Compound	Symmetry	Theory	net magnetic moment μ [μB/atom]	experiment
CaCr₄P₄O₁₆	P1	r²SCAN+U	0.0	-
Au₆AgCr	P4/mmm	DFT (r2SCAN)	0.6	-
Mo₂AcCsO₇	P4/mmm	r²SCAN+U	0.0	-
Ir₄RhCo₅	P1̄	DFT (r2SCAN)	0.0	-
Fe₂V₄Nb₃	P1̄	DFT (r2SCAN)	0.2	-
Cu₂NaRbF₆	Pmmm	r²SCAN+U	0.0	-
MnCa₂As₂	Ibam	DFT (r2SCAN)	0.0	-
InGa2TiBr6	P-1	r²SCAN+U+rVV10	0.0	-
Co₃MnHf₄	Pmmm	DFT (r2SCAN)	0.3	-
PuMnCeO₆	P4₂nm	r²SCAN+U	0.8	-
TlYCu2F8	I422	r²SCAN+U	0.0	-
LaUPu2O8	Pmmm	r²SCAN+U	0.0	-
TaTi₅O₁₂	C2/m	r²SCAN+U	0.1	-
BaCu2(PO4)2	P-1	r²SCAN+U	0.0	-
Ni₃Fe	Cmmm	DFT (r2SCAN)	1.3	Fe0.25Ni0.75 (Pm-3m): saturation moment per atom 1.22 μB (single crystal, 300 K, atomically ordered, volume magnetization)
Y4FeAu	C2/c	DFT (r2SCAN)	0.0	-
AgGeO3	Pmma	r²SCAN+rVV10	0.0	-
InIrBa₄	C2/c	DFT (r2SCAN)	0.0	-
TlIrCl6	R-3m	r²SCAN+rVV10	0.0	-
MnTl₂Cl₆	Fm3̄m	r²SCAN+U+rVV10	0.0	-
GaMn₄Ti₅	P4/mmm	DFT (r2SCAN)	0.2	-
ZnAg₂La₅	I4/mcm	DFT (r2SCAN)	0.1	-
Rb3Ce2ScSe6	C2/m	r²SCAN+rVV10	0.0	-
PuPaO₄	R3̄m	r²SCAN+U	0.0	-
Fe3B7O13I	F-43c	r²SCAN+U	0.0	-
CrK₂Cl₆	Fm3̄m	r²SCAN+U+rVV10	0.2	-
KSrPuCl6	P-31c	r²SCAN+rVV10	0.6	-
La3MnBi5	P63/mcm	r²SCAN+rVV10	0.4	-
Mn₂Ca₂C₃	C2/m	DFT (r2SCAN)	0.0	-
ZrRb₃F₈	I4̄2m	DFT (r2SCAN)	0.1	-
Ni₆Cd₂PbTe₃O₁₈	P6₃/m	r²SCAN+U	0.0	-
U₂PaCs₃As₆	C2/m	r²SCAN+rVV10	0.0	-